| Compound | Space group | System | Method | Remark | E_vac − E_F [eV] |
|---|---|---|---|---|---|
| LaCu2P2 | P4/nmm, no. 129 | (100)-oriented surface, 8.4 Å film | LDA | - | 4.25 |
| V3Cr2Ru | P4/mmm, no. 123 | (110)-oriented surface, 8.2 Å film | HISS | - | 4.69 |
| InAu2SbBi2 | - | (11-20) film, about 9 Å thick (on the ordered crystal's own axes), with Sn for the outermost In | PBEsol | - | 4.28 |
| Ca3Mg3In2 | P-62m, no. 189 | (10-10)-oriented surface, 6.9 Å film | PBEsol | - | 3.09 |
| Zr6C2O | Pnnm | (010) surface, 5.6 Å film | PBEsol | - | 3.10 |
| Ru2CoCuAl2 | P4/mmm, no. 123 | (110)-oriented surface, 4.1 Å film | HSE06 | doubtful | 4.36 |
| Ca4La2As3O2 | I4/mmm, no. 139 | (101)-oriented surface, 13.3 Å film | HSE06 | - | 2.28 |
| ZrPd2Al5 | I4/mmm, no. 139 | (100)-oriented surface, 10.2 Å film | BEEF-vdW | - | 4.65 |
| Hf2TaC2N | P3m1, no. 156 | (11-20)-oriented surface, 6.4 Å film | r2SCAN | - | 3.51 |
| TaV5C6 | C2/m | (010) surface, 13.3 Å film | r2SCAN | - | 4.31 |
| Mg4Ga2N | I41/amd, no. 141 | (110)-oriented surface, 4.5 Å film | r2SCAN | - | 3.82 |
| Ti2As | Pnma | (001) surface, 4.1 Å film | r²SCAN+SOC | - | 4.05 |